DFT results

DFT-LDA run on Hf₅CN₄ in R3̄m, +0.75% biaxial strain parallel to (0001) finished: strain perpendicular to the (0001) plane = -0.587 %